Calculated properties

| formula | theory | remark | result |
|---|---|---|---|
| fcc Rh (111)/InSe (0001) (P-6m2) interface | r2SCAN+rVV10 with HSE06 band edges | this method failed a lab check: a barrier's change between two metals on one substrate | n-SBH 0.08 eV; p-SBH 1.02 eV |
| a-LaNbO4 on GaN | r2SCAN with hybrid band edges | a learned potential made the glass; this method failed a lab check: barrier for electrons | ΔE_c (LaNbO4 relative to GaN) 1.336 eV |
| monoclinic Nb6C5 (11-1)/tetragonal AlInAs2 (100) [zincblende (110)] interface | r2SCAN+rVV10 with HSE06 band edges | this method failed a lab check: a barrier's change between two metals on one substrate | n-SBH 0.54 eV; p-SBH 0.86 eV |
| NiB on AlGaN2(10-10) | r2SCAN with HSE06 band edges | this method failed its lab check | n-SBH 1.62 eV; p-SBH 2.56 eV |